Q: What does r2SCAN meta-GGA give for cubic Al1 O6 Sr2 W1 (Fm-3m)?
A: The crystal density is 6.910 g/cm³, the ⟨d_NN⟩ is 2.077 angstrom, the cell parameter a is 7.738 angstrom and the mean bond length at the Sr site for 12-fold coordination is 2.736 angstrom.

Q: What does r2SCAN meta-GGA give for orthorhombic B4 Hf1 Y1 (Pmmm)?
A: The crystal density is 7.859 g/cm³, the ⟨d_NN⟩ is 2.074 angstrom, the cell parameter a is 3.205 angstrom, the b-axis length is 3.647 angstrom, the c is 5.616 angstrom and the ⟨d_NN⟩ (Y site, 12-fold coordination) is 2.634 angstrom.

Q: What does r2SCAN meta-GGA give for cubic F6 Li1 Rb2 Y1 (Fm-3m)?
A: The crystal density is 4.079 g/cm³, the ⟨d_NN⟩ is 2.288 angstrom, the cell parameter a is 8.527 angstrom and the ⟨d_NN⟩ (Y site, 6-fold coordination) is 2.167 angstrom.

Q: What does r2SCAN meta-GGA give for Pt2RhCu3 (P4/mmm)?
A: The crystal density is 14.24 g/cm³, the ⟨d_NN⟩ is 2.620 angstrom, the cell parameter a is 2.733 angstrom, the c is 10.67 angstrom and the ⟨d_NN⟩ (Rh site, 12-fold coordination) is 2.648 angstrom.